First-principles data

We ran transition-state theory on HSE06-D3(BJ)//r2SCAN+rVV10 with a ωB97M-V cluster correction on the reaction GeH3Cl(g) → GeH3* + Cl* (dissociative adsorption) at the two atoms of one dimer (bare Si and bare Si) on otherwise passivated Si(001)-(2×1):H surface (2.36 nm² surface cell) (remark: r2SCAN+rVV10 missed its lab check on barriers) and found that its lg(r/s⁻¹) per vacant site for reaction from the gas phase at 600 °C and 1 Torr is 4.1, its lg(r/s⁻¹) per vacant site for reaction from the gas phase at 800 °C and 1 Torr is 3.8, its lg(r/s⁻¹) per vacant site for reaction from the gas phase at 1000 °C and 1 Torr is 3.6, its base-10 logarithm of the forward reaction rate constant (s⁻¹) from the adsorbed complex at 400 °C is 10.9, its base-10 logarithm of the forward reaction rate constant (s⁻¹) from the adsorbed complex at 600 °C is 11.2 and its base-10 logarithm of the forward reaction rate constant (s⁻¹) from the adsorbed complex at 800 °C is 11.4.

We ran transition-state theory on RPBE//r2SCAN+rVV10 on the etch step (*O)2SiF2 + COF2(g) → (*O)SiF3 + *OCOF (COF2 breaking the Si-O back bond) on α-quartz SiO2(0001) with 9.7 × 10¹⁴ F atoms/cm² (1.44 nm² supercell) (remark: r2SCAN+rVV10 missed its lab check on barriers) and found that its log10 of the rate of passage through the TS in s⁻¹ per free site from the gas-phase reactant at 1 Torr and 25 °C is -52.3, its log10 of the rate of passage through the TS in s⁻¹ per free site from the gas-phase reactant at 1 Torr and 250 °C is -29.7 and its log10 of the rate of passage through the TS in s⁻¹ per free site from the gas-phase reactant at 1 Torr and 600 °C is -17.6.